| Compound | Space group | Theory | Result |
|---|---|---|---|
| Ga1 P1 Zr2 | R-3m, No. 166 | DFT-PBEsol | elastic stiffness c13 108.3 GPa; elastic stiffness c33 143.1 GPa; elastic stiffness c44 90.91 GPa; orientationally averaged unscreened plasma frequency 1.933 eV; intraband plasma energy for polarisation parallel to the basal plane 2.034 eV; ħω_p,c 1.711 eV |
| Ba1 Ir2 Ni1 | R3m, No. 160 | DFT-PBEsol | elastic stiffness c13 18.15 GPa; elastic stiffness c33 143.8 GPa; elastic stiffness c44 10.57 GPa; ν$_{H}$ 0.329 |
| KLi2Sb | R-3m | DFT-PBEsol | elastic stiffness c13 2.27 GPa; elastic stiffness c33 21.55 GPa; elastic stiffness c44 7.19 GPa; ν$_{H}$ 0.179; longitudinal sound speed in the polycrystalline material 3.701 km/s; polycrystalline shear wave velocity 2.314 km/s |
| WIr2In | P4/mmm | hybrid DFT (HSE06) | elastic stiffness c13 170.3 GPa; elastic stiffness c33 384.3 GPa; elastic stiffness c44 109.3 GPa; ν$_{H}$ 0.292; longitudinal sound speed in the polycrystalline material 4.832 km/s; polycrystalline shear wave velocity 2.619 km/s |
| Ge1 Se5 Zn4 | I4, No. 79 | DFT-PBEsol | elastic stiffness c13 35.35 GPa; elastic stiffness c33 80.52 GPa; elastic stiffness c44 21.77 GPa; ν$_{H}$ 0.290; longitudinal sound speed in the polycrystalline material 4.191 km/s; polycrystalline shear wave velocity 2.279 km/s |
| Cs2AuF | R-3m | hybrid DFT (HSE06) | elastic stiffness c13 10.03 GPa; elastic stiffness c33 24.10 GPa; elastic stiffness c44 8.68 GPa; ν$_{H}$ 0.320; longitudinal sound speed in the polycrystalline material 1.938 km/s; polycrystalline shear wave velocity 0.996 km/s |
| Mn1 Mo3 S8 | R-3m, No. 166 | rVV10 | elastic stiffness c13 18.61 GPa; elastic stiffness c33 56.39 GPa; elastic stiffness c44 8.73 GPa; max. Γ phonon freq. (computed cell) 370.1 1/cm; largest local magnetic moment (spin contribution) 2.399 μ_B; ν$_{H}$ 0.277 |
| Bi1 Mg1 O3 | R-3, No. 148 | DFT-PBEsol | elastic stiffness c13 77.75 GPa; elastic stiffness c33 194.5 GPa; elastic stiffness c44 64.75 GPa; ν$_{H}$ 0.274; longitudinal sound speed in the polycrystalline material 5.549 km/s; polycrystalline shear wave velocity 3.095 km/s |
| Ge4 Ni1 Pt3 Zr4 | R3m, No. 160 | DFT-PBEsol | elastic stiffness c13 103.7 GPa; elastic stiffness c33 262.7 GPa; elastic stiffness c44 64.27 GPa; ν$_{H}$ 0.310; longitudinal sound speed in the polycrystalline material 5.042 km/s; polycrystalline shear wave velocity 2.644 km/s |
| Bi1 Sc2 Se1 | R-3m, No. 166 | rev-vdW-DF2 | elastic stiffness c13 53.82 GPa; elastic stiffness c33 112.8 GPa; elastic stiffness c44 57.00 GPa; ν$_{H}$ 0.260; longitudinal sound speed in the polycrystalline material 4.333 km/s; polycrystalline shear wave velocity 2.469 km/s |
| As1 Rb1 Zn1 | P6$_{3}$/mmc, No. 194 | vdW-DF-cx | elastic stiffness c13 5.81 GPa; elastic stiffness c33 36.41 GPa; elastic stiffness c44 11.74 GPa; ν$_{H}$ 0.222; longitudinal sound speed in the polycrystalline material 3.536 km/s; polycrystalline shear wave velocity 2.113 km/s |
| As1 La2 Se1 | P4/mmm, No. 123 | HISS | elastic stiffness c13 23.48 GPa; elastic stiffness c33 182.9 GPa; elastic stiffness c44 30.75 GPa; ν$_{H}$ 0.252; longitudinal sound speed in the polycrystalline material 4.674 km/s; polycrystalline shear wave velocity 2.693 km/s |